[r2SCAN] MgO (magnesium monoxide), B–Ga defect pair (B_Mg–Ga_Mg), charge +2, Cs symmetry, local vibrational mode: the 3rd highest of 4, mostly of atoms other than the defect's B (remark: its lab check passed, but had no case like this): isotope shift of the harmonic wavenumber (¹⁰B in place of ¹¹B at the defect's B) = 2.2 cm-1
[transition-state theory on HSE06-D3(BJ)//r2SCAN+rVV10] amorphous SiO2 surface with 1.4 free OH/nm², etch step (*O)2Si(OH)2 + H2O(g) → (*O)Si(OH)3 + *OH (H2O breaking the Si-O back bond, with a neighbouring group of the surface as the proton's relay; once the site has reacted with 1 H2O), reaction site: Si, initial bonds to O: 1.61, 1.62, 1.63 and 1.63 Å, bond broken: 1.63 Å, cell area: 1.45 nm² (remark: r2SCAN+rVV10 missed its lab check on barriers; one patch of a glass that a learned potential made; one site of one small amorphous model; the surface is metastable, as it has a lower form): log10 of the rate of crossing the barrier in s⁻¹ (from the gas at 1 Torr, per free site, 25 °C) = -32.4, log10 of the rate of crossing the barrier in s⁻¹ (from the gas at 1 Torr, per free site, 250 °C) = -17.7, log10 of the rate of crossing the barrier in s⁻¹ (from the gas at 1 Torr, per free site, 600 °C) = -9.8, log10 of the rate constant of crossing the barrier in s⁻¹ (from the adsorbed state, 25 °C) = -29.7, log10 of the rate constant of crossing the barrier in s⁻¹ (from the adsorbed state, 250 °C) = -11.4, log10 of the rate constant of crossing the barrier in s⁻¹ (from the adsorbed state, 600 °C) = -1.6
[PBEsol ΔSCF on r2SCAN geometries] C-type yttrium(III) oxide, substitutional Cu impurity at the Y site (Cu_Y), charge -2, on the Y site with 6 O at 2.25 to 2.33 Å, atom: Y with 6 O at 2.15 to 2.36 Å, 3.5 Å from the defect (remark: such values missed their lab check, which had only other elements): core-level Y 3d binding-energy shift (relative to the same site in the perfect crystal) = -0.84 eV, core-level Y 3d binding-energy shift (relative to the mean over Y's sites in the perfect crystal) = -0.77 eV
[HSE06 on r2SCAN geometries] non-crystalline In–Ga–Zn oxide with [In]:[Ga]:[Zn] = 1:3:2, O atom (bonded to 1 In, 1 Ga and 2 Zn; 2.92 Å from the defect) at interstitial H (charge -1; as a hydroxyl; nearest metals Ga at 2.4 Å, Zn at 2.4 Å, In at 2.7 Å, Ga at 3.0 Å and Ga at 3.0 Å) (remark: such values missed their lab check; a learned potential made the glass; metals trap two of the electrons, and in HSE06 such forms are almost never as stable as charge +1): quadrupole coupling C_Q of ¹⁷O = -2.62 MHz
[r2SCAN molecular dynamics] initially bare β-Si3N4(10-10), then modified (2 N replaced by 3 O: 3.0 per nm²), recoil ejection of Si from the surface, kick along the outward normal to the Si atom, which has 1 Si-N and 3 Si-O bonds to the surface and lies 1.04 Å below the highest atom, 1.32 nm² cell at 0 K, one trajectory after a recoil of 22.08 eV: gain in potential energy (at 42.68 fs) = 15.71 eV, gain in potential energy (at 54.22 fs) = 16.25 eV, gain in potential energy (at 67.65 fs) = 16.32 eV, gain in potential energy (at 82.33 fs) = 16.39 eV
[optB86b-vdW on r2SCAN geometries] MoC (molybdenum monocarbide) in P-6m2, vacancy-mediated migration of In, Mo-site substitutional–vacancy pair, vacancy also on the Mo site (remark: not checked against measurements; activation energies built on it missed their lab check): migration barrier (within the (001) plane) = 3.75 eV, upper bound on the migration barrier (in all three dimensions) = 3.85 eV, top of the highest hop in which the guest moves (above the lowest guest-vacancy pair) = 1.89 eV
[r2SCAN] non-crystalline In–Ga–Zn oxide with [In]:[Ga]:[Zn] = 2:1:3, In atom (bonded to 6 O at 2.14 to 2.27 Å), defect-free, melt-quenched sample 4 (remark: such values missed their lab check, which had only other elements; a learned potential made the glass): quadrupole coupling C_Q of ¹¹⁵In = -102 MHz, field-gradient asymmetry η = 0.64
[HSE06 on r2SCAN geometries] non-crystalline In–Ga–Zn oxide with [In]:[Ga]:[Zn] = 1:4:1, O atom (bonded to 1 In and 2 Ga; 2.87 Å from the defect) at an O vacancy (charge +2; the missing O was bonded to 3 Ga; nearest metals Ga at 2.4 Å, Ga at 2.8 Å, Ga at 2.9 Å, Ga at 3.2 Å and Ga at 3.3 Å) (remark: such values missed their lab check; a learned potential made the glass; includes a lasting rearrangement of the glass): quadrupole coupling C_Q of ¹⁷O = 5.32 MHz
[r2SCAN] amorphous In-Ga oxide (In:Ga = 1:5), metal with a share of the trapped electrons at interstitial H (charge -1; with two electrons trapped on metals) (remark: such values missed their lab check; a learned potential made the glass; some sites may ionize in a larger cell; some sites aren't minima in HSE06; most sites include a lasting rearrangement of the glass; most sites are probably less stable than at charge +1): size of the quadrupole coupling C_Q of ⁷¹Ga (mean over 35 sites where that is Ga) = 23.8 MHz, size of the quadrupole coupling C_Q of ⁷¹Ga (lowest of 35 sites where that is Ga) = 12.1 MHz, size of the quadrupole coupling C_Q of ⁷¹Ga (highest of 35 sites where that is Ga) = 39.4 MHz, scatter (1σ) of the size of the quadrupole coupling C_Q of ⁷¹Ga (over 35 sites where that is Ga) = 6.4 MHz, size of the quadrupole coupling C_Q of ⁷¹Ga (mean over the 32 sites where it's bonded to 3 O) = 23.9 MHz, size of the quadrupole coupling C_Q of ⁷¹Ga (mean over the 3 sites where it's bonded to 4 O) = 22.6 MHz
[r2SCAN+rVV10] otherwise hydrogen-passivated Si0.75Ge0.25(001)-2×1 surface, band of the rock of SiH3 bonded to Si (mixed with the motion of the slab's own bonds; 4 modes per cell) at the reacting site after the step Si2H6(g) → SiH3* + SiH3* (at the two atoms of one dimer (bare Si and bare Si)), A_cell = 2.4 nm² (remark: the product may have lower forms): harmonic wavenumber (intensity-weighted mean) = 518 cm-1, harmonic wavenumber with D in place of H = 410 cm-1
[PBEsol on r2SCAN+rVV10 geometries] free-standing ZrO2 slab (parent phase: polar orthorhombic Pca21, orientation: (001), cation layers: 6), polar axis ∥ c, 1 (O → NH)/27 Å² on each face, +/− faces defined by as-cut P (remark: not checked against measurements; the film left that phase as it relaxed, and what it became depends on the search; rough, as the bare film leaves this phase): energy change from the bare film (per O replaced by NH, taking up NH3 and giving off H2O, negative if favorable) = 1.096 eV
[HISS + one-dimensional multiphonon theory with HSE06 coupling] HfO2 in Pca21, Mg on Hf's site, net spin 1 μB at charge +1 and 0 μB at charge 0, in a metastable form at charge 0 (remark: the same atoms are lower as another defect; near or past the s-wave limit, so it only shows fast capture; such values missed their lab check badly, and real capture can be far faster): direct multiphonon capture cross-section at 300 K (hole capture at charge 0) = 5.6e-14 cm²
[HSE06 (partly with r2SCAN force constants) + T-matrix and Boltzmann transport] GaAs (gallium monoarsenide), substitutional Cr impurity at the Ga site (Cr_Ga), charge q = 0, 2S = 3, n_def = 1×10²⁰ cm⁻³ (remark: the same calculation in r2SCAN missed its lab check; leaves out scattering by the defect's spin or reorientation; rough, as its electronic state depends on the k-points; rough, as an atom is too loosely held to be harmonic): lattice thermal conductivity at 300 K (with only the defect's mass change) = 44.7 W/(m K), lattice thermal conductivity at 300 K (with only the defect's force-constant change) = 16.6 W/(m K)
[optB88-vdW//rev-vdW-DF2] the reaction Ti(cyclo[CCHCHCHCH])Cl3* → TiCl3* + cyclo[CCHCHCHCH]* on Si-terminated C49-TiSi2(021) (axes a < c < b) (remark: the same calculation in rev-vdW-DF2 missed its lab check; the saddle has no imaginary mode on a rigid slab; a much lower path may exist; DFT didn't follow the whole path): activation barrier from the adsorbed reactant = 1.18 eV
[r2SCAN] Ga3AlP4 in P-43m, substitutional In impurity at the Ga site (In_Ga), atomically ordered alloy: Bader charge of the In atom (defect charge 0) = 0.95 e
[PBEsol] diffusion of the interstitial O along the coincidence interface of Si-terminated CoSi2(111) with Si-terminated 3C-SiC(111), 9:13 coincidence cell, rotation angle 13.9°, SiC strained by 1.5% and 1.5% (remark: the same calculation in r2SCAN missed its lab check; an idealized interface; some host atoms leave their sites in the lowest form): segregation energy from the same defect in bulk CoSi2 (negative if bound) = -1.84 eV
[ωB97M-V//ωB97X-D3(BJ)] gas-phase conversion of GeHI3 to GeI4 via protonolysis by HI with release of H2: reaction enthalpy at 298 K = -59.2 kJ/mol, Gibbs energy of reaction at 100 °C and 1 bar = -42.1 kJ/mol, Gibbs energy of reaction at 200 °C and 1 bar = -37.2 kJ/mol, Gibbs energy of reaction at 300 °C and 1 bar = -32.4 kJ/mol, Gibbs energy of reaction at 400 °C and 1 bar = -27.6 kJ/mol
[r2SCAN + T-matrix] ZnInGaO4 (IGZO) in R3m, substitutional Zr impurity at the Zn site (Zr_Zn), modeled as ordered, charge state q = +2 (remark: not checked against measurements; the defect's scattering is probably a little low; a charged defect's resonance can depend on the cell's size; the real, disordered material conducts heat much less well): lowest resonant phonon-scattering frequency (sharp or broad, from the scattering phase shifts) = 5.3 THz
[B2GP-PLYP-D3(BJ)//ωB97X-D3(BJ)] gas-phase dissociative electron attachment e⁻ + Hf(CF3)(NMe2)3 → Hf(NMe2)3⁻ + CF3 (remark: not checked against measurements): thermochemical threshold energy at 0 K = 3.57 eV
[r2SCAN] interstitial Pt in amorphous InGaZnO4, +3 charge state, Fermi level at the middle of the gap, averaged over supercells using the most stable site in each (remark: not checked against measurements; a learned potential made the glass): solution energy (against bulk Pt) = 0.94 eV, solution energy (against a free Pt atom) = -4.73 eV
[rev-vdW-DF2] Rh(CH2CHCH2)(CO)2 adsorbed on Si-terminated MnP-type RhSi(011) (axes b < a < c) precovered with 20.2 Rh per nm², 1.58 nm² cell (remark: this method missed its lab check on clean surfaces; an adsorbed state may be short-lived; it may split as it lands): adsorption energy (negative if bound) = -4.58 eV, change in adsorption energy from the clean surface (positive if weaker) = -1.76 eV
[rev-vdW-DF2] Ir(111) + 1/4 ML O (fcc hollows, 2×2), band of the rock of CH2 bonded to two C (mixed with the rock of CH3 bonded to C; the lower in wavenumber of 2 such; one mode per cell) at the reacting site after the step Ru(EtCp)2 → C14H17Ru* + H* (Ru(EtCp)2 dissociates at a C-H bond of an ethyl's CH3), A_cell = 1.0 nm² (remark: not checked against measurements; the product may have lower forms): infrared intensity (per cell, field normal to the surface) = 0.5 km/mol
[r2SCAN] non-crystalline In–Ga–Zn oxide with [In]:[Ga]:[Zn] = 4:1:1, In atom (with a share of the trapped electrons; neighbours O at 2.10, 2.12, 2.21 and 2.25 Å; H at 2.35 Å; nearest metal In at 2.99 Å; 1.93 Å from the defect) at an O vacancy with one H 2.5 Å away (charge -1; as H on metal; the missing O was bonded to 4 In; the metals nearest to the vacant site are In at 1.9 Å, In at 2.0 Å, In at 2.0 Å, In at 2.4 Å and In at 3.7 Å) (remark: such values missed their lab check, which had only other elements; a learned potential made the glass; the structure isn't a minimum in HSE06; it may ionize in a larger cell; metals trap two of the electrons, and in HSE06 such forms are almost never as stable as charge +1; includes a lasting rearrangement of the glass): quadrupole coupling C_Q of ¹¹⁵In = -211 MHz, field-gradient asymmetry η = 0.52
[harmonic transition-state theory on RPBE//rev-vdW-DF2] splitting of H2* into 2 H* on Si-terminated tetragonal WSi2(112) with N precoverage of 9.6 per nm², lateral cell area: 1.24 nm² (remark: the surface itself rearranges; the layer has a lower arrangement that the search missed; counts from the reactant's rearranged layer; the top may be too high, as its layer is in a higher form than the reactant's; may include a further rebuilding of the surface): log10 of the backward rate constant in s⁻¹ (300 °C, per site at unit coverages) = -21.2
[r2SCAN] amorphous Ga-Zn oxide (Ga:Zn = 2:1), Zn atom (bonded to 5 O; to 6 O without the defect; 2.34 Å from the defect) at an O vacancy (charge 0; the missing O was bonded to 2 Ga and 1 Zn; nearest metals Ga at 1.5 Å, Ga at 1.5 Å, Zn at 2.3 Å, Ga at 2.9 Å and Ga at 3.3 Å) (remark: not checked against measurements; a learned potential made the glass; with the core hole its sign may differ): initial-state Zn 1s binding-energy shift (relative to its element's mean in the defect-free film) = 0.03 eV, initial-state Zn 1s binding-energy shift (relative to the same atom without the defect) = 0.37 eV
[HSE06] GaN (gallium mononitride), substitutional Pd impurity at the Ga site (Pd_Ga), q = 0, S = 3/2, approximately C_3v symmetry: net spin on all the Ga atoms = 0.06 electrons, net spin on all the N atoms = 1.49 electrons, net spin on all the Pd atoms = 1.45 electrons
[HSE06] magnesium aluminium oxide spinel, substitutional Zn impurity at the Al site (Zn_Al): distance from the Zn atom to its nearest neighbour, O (charge +1) = 1.99 Å, displacement of the Zn atom from the lattice site (charge +1) = 0.00 Å, distance from the Zn atom to its nearest neighbour, O (charge 0) = 2.00 Å, displacement of the Zn atom from the lattice site (charge 0) = 0.00 Å
[ωB97X-D3(BJ)] gas-phase conversion of WBr5 to WBr4I via protonolysis by HI with release of HBr: reaction entropy at 298 K and 1 bar = 0.3 J/(mol K), zero-point contribution to the reaction enthalpy = 1.0 kJ/mol
[PBEsol] polar o-ZrO2 with 6.25% of the cations replaced by Sn, (111) layer biaxially strained by -2%, one Zr30Sn2O64 quasirandom cell, no configurational averaging (remark: not checked against measurements): lattice constant a = 5.216 Å, lattice constant b = 5.011 Å, lattice constant c = 5.038 Å
[HSE06] beta-gallia in C2/m, C–Fe defect pair (C_O–Fe_Ga), charge +1, spin 2, on the Ga site with 6 O at a mean 2.00 Å and the O site with 3 Ga at a mean 1.87 Å, about Cs symmetry, nucleus: Ga with 6 O at 1.93 to 2.08 Å, 3.08 Å from the atom with the most spin, mean of 2 alike (remark: may be spin-contaminated; the isotropic part lacks core polarization): principal ⁶⁹Ga hyperfine value (smallest in size) = 4.29 MHz, principal ⁶⁹Ga hyperfine value (middle in size) = 4.68 MHz, principal ⁶⁹Ga hyperfine value (largest in size) = 6.96 MHz
[PBEsol on r2SCAN geometries] ZrN (zirconium(III) nitride) in Fm-3m, substitutional Y impurity at the Zr site (Y_Zr) (remark: not checked against measurements): solution energy (against bulk Y and bulk Zr) = 0.23 eV
[LAK ΔSCF on r2SCAN geometries] TaN(001)/a-SiO2/TaN(001) MIM structure with 4.0 added oxygen atoms per nm², Ta atom (bonded to 5 N at 2.18 to 2.34 Å; 1.9 Å from the defect's centre; 4.4 Å into the electrode from the electrode's other outer plane) at an N vacancy (4.4 Å into the electrode from the electrode's outer plane) in a stack (remark: atoms' shifts narrowly missed their lab check; one small model of the interface): difference of the Ta 4f binding energy from that of gaseous TaF5 (the solid's counted from the Fermi level, and the gas's from the vacuum level) = -12.12 eV, core-level Ta 4f binding-energy shift (relative to the mean line inside the electrode without the defect) = -0.38 eV